First-principles data

alpha-quartz silica, Cd_Si defect, charge -1, spin 1/2, about C1 symmetry, nucleus: O with 1 Si at 1.57 Å and 1 Cd at 2.05 Å, 2.97 Å from the atom with the most spin; r2SCAN on HSE06 geometries (remark: the sign means little, as η is near 1); ¹⁷O nuclear quadrupole coupling e²Qq/h: 1.70 MHz
monoclinic IGZO in P2/m, No. 10, W_In defect, Ga and Zn ordered in rows, charge +1, spin 1, on the In site with 6 O at a mean 2.19 Å, about C2h symmetry, nucleus: O with 1 Ga at 1.96 Å and 3 In at 2.19 to 2.23 Å, 3.94 Å from the atom with the most spin, mean of 4 alike; r2SCAN on HSE06 geometries (remark: sensitive to the k-mesh); ¹⁷O nuclear quadrupole coupling e²Qq/h: -1.33 MHz; Voronoi atomic spin population ρ: 0.005 electrons
zircon-type hafnium silicate, Si_Hf-V_O pair, charge -1, spin 1/2, about C1 symmetry, nucleus: O with 1 Si at 1.61 Å and 1 Hf at 2.16 Å, 2.38 Å from the atom with the most spin; r2SCAN on HSE06 geometries; ¹⁷O nuclear quadrupole coupling e²Qq/h: 2.69 MHz; Voronoi atomic spin population ρ: 0.065 electrons
C-type yttria, Ca_Y-Ge_Y pair, charge +2, spin 1, on the Y site with 6 O at a mean 2.28 Å and the Y site with 6 O at a mean 2.28 Å, about C1 symmetry, nucleus: O with 4 Y at 2.21 to 2.37 Å, 6.49 Å from the atom with the most spin; r2SCAN on HSE06 geometries; ¹⁷O nuclear quadrupole coupling e²Qq/h: -1.87 MHz; Voronoi atomic spin population ρ: 0.121 electrons
rutile germania in P42/mnm, No. 136, Si_Ge-V_Ge pair, charge -3, spin 1/2, about C1 symmetry, nucleus: O with 1 Si at 1.80 Å and 1 Ge at 1.93 Å, with the most spin; HSE06 (remark: the sign means little, as η is near 1); ¹⁷O nuclear quadrupole coupling e²Qq/h: -13.0 MHz; quadrupole asymmetry parameter: 0.98
monoclinic hafnia in P21/c, No. 14, C_O-Y_Hf pair, charge +2, spin 1/2, on the O site with 3 Hf at a mean 2.08 Å, about C1 symmetry, nucleus: O with 1 C at 1.37 Å, 1 Hf at 2.12 Å and 1 Y at 2.29 Å, 1.37 Å from the atom with the most spin; r2SCAN on HSE06 geometries; ¹⁷O nuclear quadrupole coupling e²Qq/h: -7.70 MHz; Voronoi atomic spin population ρ: 0.119 electrons
m-zirconium dioxide, Cl_O-N_O pair, charge -1, spin 1/2, on the O site with 4 Zr at a mean 2.21 Å and the O site with 3 Zr at a mean 2.09 Å, about C1 symmetry, nucleus: O with 4 Zr at 2.10 to 2.31 Å, 2.1 Å from the atom with the most spin; r2SCAN on HSE06 geometries; ¹⁷O nuclear quadrupole coupling e²Qq/h: -0.38 MHz; Voronoi atomic spin population ρ: 0.068 electrons
corundum (aluminum oxide), F_O-Zr_Al pair, charge -1, spin 1/2, about C1 symmetry, nucleus: O with 3 Al at 1.81 to 1.98 Å and 1 Zr at 2.15 Å, 2.15 Å from the atom with the most spin; r2SCAN on HSE06 geometries; ¹⁷O nuclear quadrupole coupling e²Qq/h: 2.75 MHz; Voronoi atomic spin population ρ: 0.050 electrons
HfZrO4 in Pc, C on O's site next to Y on Zr's site, polar orthorhombic phase, Hf and Zr in alternate (001) planes, charge +2, spin 1/2, on the O site with 2 Hf and 2 Zr at a mean 2.19 Å, about C1 symmetry, nucleus: O with 1 C at 1.38 Å, 2 Zr at 2.16 to 2.50 Å and 1 Hf at 2.30 Å, 1.38 Å from the atom with the most spin; r2SCAN on HSE06 geometries; ¹⁷O nuclear quadrupole coupling e²Qq/h: -6.63 MHz; Voronoi atomic spin population ρ: 0.090 electrons
MgO in Fm-3m, Li on Mg's site next to N on O's site, charge -1, spin 1/2, about C4v symmetry, nucleus: O with 6 Mg at 2.09 to 2.15 Å, 2.97 Å from the atom with the most spin, mean of 4 alike; r2SCAN on HSE06 geometries; ¹⁷O nuclear quadrupole coupling e²Qq/h: -0.10 MHz; Voronoi atomic spin population ρ: 0.017 electrons